DFT results

Formula, Symmetry, System, Theory, Remark, Result
H_i in a-Ga-Zn-O (Ga:Zn = 5:1), -, 174-atom model no. 7, r²SCAN + transition-state theory, "a learned potential made the glass; the activation energy is too high, to judge by measurements", "E_a(D) of the defect (q = +1, 100–400 °C) 1.12 eV; log₁₀(D₀ / cm² s⁻¹) for charge state +1, 100–400 °C -1.4"
dmbd adsorbed on Al-terminated RuAl(100), -, "dmbd: 2,3-dimethylbutadiene", RPBE//rev-vdW-DF2, the same calculation in rev-vdW-DF2 missed its lab check on binding energies, harmonic Gibbs free energy of adsorption at 10 Pa and 200 °C 0.45 eV; harmonic Gibbs free energy of adsorption at 10 Pa and 300 °C 0.74 eV; harmonic Gibbs free energy of adsorption at 10 Pa and 400 °C 1.02 eV
near-interface Ga dangling bond with three N back-bonds at SiO2/GaN(1-100), -, "0.7 Å into the GaN from interface 2, total charge 0, reaction: Ga• + H2 → Ga-H + H", HISS, one path at one site in one model; not checked against measurements, total-energy change from initial to final state 1.08 eV
an isolated pair of neutral He and Y atoms, -, "lowest electronic state found, spin-unrestricted", scalar-relativistic r²SCAN, -, expectation value of the total spin-squared operator S² at r = 2.2 Å 1.25; expectation value of the total spin-squared operator S² at r = 2.4 Å 1.25; expectation value of the total spin-squared operator S² at r = 2.6 Å 1.24; expectation value of the total spin-squared operator S² at r = 2.8 Å 1.23; expectation value of the total spin-squared operator S² at r = 3 Å 1.22; expectation value of the total spin-squared operator S² at r = 3.25 Å 1.21
"Si(OH)F2-H + CH3CO3H reaction (Si–H oxidation, aqueous)", -, "3 extra explicit H2O, [etchant] = 1 M, multistep oxidation pathway", DLPNO-CCSD(T)/CBS//B3LYP-D4 plus ωB97M-V/SMD solvation, this method missed its lab check, "activation free energy at 25 °C (largest rise from the reactants or any earlier minimum) 84.2 kJ mol⁻¹; log10 k (Eyring, per bond, k in s⁻¹, 25 °C, 1 M etchant) -2.0"
(0001)-oriented β-Si3N4 surface exposing 6.0 Si-H sites/nm² and 6.0 NH sites/nm², -, "reaction Si-H* + aniline → Si-NHPh* + H2, supercell area 1.50 nm², p_gas = 10 Pa", transition-state theory on rev-vdW-DF2//r²SCAN+rVV10, this method missed its lab check on sticking probabilities, "lg(r_net / s⁻¹) per site, competing pathways excluded, T = 150 °C -20.1; lg(r_net / s⁻¹) per site, competing pathways excluded, T = 250 °C -16.3; lg(r_net / s⁻¹) per site, competing pathways excluded, T = 350 °C -13.8; lg(r_net / s⁻¹) per site, competing pathways excluded, T = 450 °C -11.9"
Hf4CuSi4, C2/m, "r2SCAN structure, axes b < c < a", HSE06 + Boltzmann transport with a constant mean free path, not checked against measurements, "transverse Lorentz-force magnetoresistance Δρ/ρ (mean over three axes, B × MFP = 100 T nm) 1.4 %; transverse Lorentz-force magnetoresistance Δρ/ρ (mean over three axes, B × MFP = 1000 T nm) 43 %; longitudinal orbital magnetoresistance Δρ/ρ at Bℓ = 100 T nm, averaged over three axes 0.88 %; longitudinal orbital magnetoresistance Δρ/ρ at Bℓ = 1000 T nm, averaged over three axes 24 %"
"vacancy-compensated Mg-doped ZrO2 (monoclinic, P21/c) with 3.12% Mg on cation sites and 1.56% vacancies on O sites", -, "Zr31MgO63 SQS supercell, one configuration, matched to the polar phase's (001) plane at +2% biaxial strain, own lowest-energy orientation", r²SCAN+rVV10, -, mean q_B(Mg) 1.77 e; mean q_B(Zr) 2.68 e; mean q_B(O) -1.35 e